Crystal, System, Method, Remark, new N-In bond length in the product [Å], Formed N-N bond length in the final state (FS) [Å]
adsorbate-free InN(10-10), "reaction NH2N(CH3)2(g) → NH2* + N(CH3)2* (dissociative adsorption; NH2 goes to the In atom and N(CH3)2 to the N atom) at two bonded surface atoms (bare In and bare N), cell cross-section 1.61 nm² parallel to the surface", r2SCAN+rVV10, a carrier lies partly on the slab's underside, 2.23, 1.45